Within rev-vdW-DF2, BH₂ on acac-precovered Ru(10-15) (1.8 acac/nm²) (1.69 nm² cell, acac: acetylacetonate) is found to have a shortest adsorbate-to-substrate B–Ru bond distance of 2.10 Å, a shortest adsorbate-to-substrate H–Ru bond distance of 1.77 Å and a maximum B-H bond length within the adsorbate of 1.35 Å.